DFT results

Task: estimate the LDA on r2SCAN+rVV10 geometries result for an unsupported 6-cation-layer (100) slab cleaved from ferroelectric o-HfO₂ (Pca21) (polar axis ∥ c, uncapped, 1×2 cell, Hf-site Lu doping in the surface cation plane, 2 Lu and 1 O vacancy per 51 Å²) (remark: the same calculation in r2SCAN+rVV10 missed its lab check; the doped film is only metastable; the doped film is only metastable with the dopants in the middle; includes a rearrangement of a face with the dopants in the middle).
Answer: E_seg(Lu) vs. slab center, negative means segregation is favored -0.496 eV per Lu